Task: estimate the LDA result for Tl2TeCl6 (Fm-3m) (-0.75% biaxial strain in the (001) plane).
Answer: electron effective mass 0.42 m_e

Task: estimate the PBE result for barium manganite (BaMnO3) (P6_3mc) (spins alternating (0001) planes).
Answer: largest spin moment on one atom 2.534 μB
In the lab, BaMnO3 (hexagonal, P63/mmc) shows an ordered moment of 3 μB (for Mn, 1.8 K).

Q: What does PBEsol give for Ca2TiVO6 (P4/mmm) (at 6 GPa) (remark: doubtful)?
A: The largest spin moment on one atom is 0.258 μB.

Q: What does SevenNet-0 (machine-learned potential) give for TaNbMn4 (F-43m)?
A: The formation energy is -0.23 eV/atom.

Task: estimate the PET-OMAD-S (machine-learned potential) result for HgZn3Se2Te2 (P3m1).
Answer: lowest optical phonon at the zone centre (negative if imaginary) 12.53 cm⁻¹

Q: What does PBE give for CdZn3S2Se2 (P3m1)?
A: The electron effective mass is 0.11 m_e.

Q: What does PBE give for ZrHfCu2 (Pmma)?
A: The density of states at the Fermi level is 0.901 states/eV per atom.

Task: estimate the LDA result for LiBSe2 (P3m1) (-1.5% biaxial strain in the (0001) plane).
Answer: lowest optical phonon at the zone centre (negative if imaginary) 61.16 cm⁻¹

Q: What does PBEsol give for Sr2RuNbO6 (C2/m) (-1% uniaxial strain along [010])?
A: The magnetic moment is 0.10 μB/atom.

Task: estimate the PBE+U result for Sb2Fe4O9 (Cc).
Answer: volume 11.8 Å³/atom

Task: estimate the HSE06@PBE result for NaLaZr2O6 (P4/mmm) (at 6 GPa).
Answer: theoretical band gap 5.06 eV

Task: estimate the WC result for double perovskite Cs2AgAsCl6.
Answer: electron effective mass 0.33 m_e

Q: What does PBEsol give for Mo4AlS8 (F-43m) (+1.5% biaxial strain in the (001) plane)?
A: The density is 4.840 g/cm³, the mean distance to the nearest neighbour is 2.315 Å, the shortest distance from Al to its first shell of neighbours is 2.281 Å, the longest distance from Al to its first shell of neighbours is 2.281 Å and the strain normal to the (001) plane is -1.451 %.

Task: estimate the PBE result for Ti2CoPtSi2 (P2_1/m) (+1.2% uniaxial strain along [100]).
Answer: density of states within about 0.4 eV of the Fermi level 0.646 states/eV per atom

Q: What does PBE+D3 give for In3GaTe4 (P3m1) (-3% biaxial strain in the (0001) plane, other dimensions held)?
A: The hole mass (harmonic mean over directions) is 0.133 m_e, the energy relative to the unstrained cell is 14.32 meV/atom and the mean in-plane stress, positive in tension is -2.324 GPa.

Q: What does PBE give for SnGe (F-43m) (at 6 GPa)?
A: The density of states at the Fermi level is 0.009 states/eV per atom.